| formula | space group | functional | density of electronic states g(E) within roughly 0.4 eV on either side of the Fermi level [states/eV per atom] |
|---|---|---|---|
| SrRh2Sn2 | P4/nmm, #129 | DFT-PBEsol | 0.572 |